## Bi2Ni4Hf3Sb2 (I-42m, tetragonal)
HSE06 results
calculated bandgap: 0.5 eV

## Zn5RuNi2Mg2 (P4/mbm, tetragonal)
r2SCAN results
net magnetization: 0.1 μ_B/atom

## Sr2Zn3Ga (Fmmm)
r2SCAN results
ΔEf: -0.3 eV per atom

## Na2LuWO8P (Ibca, orthorhombic)
r2SCAN results
ΔEf: -2.7 eV per atom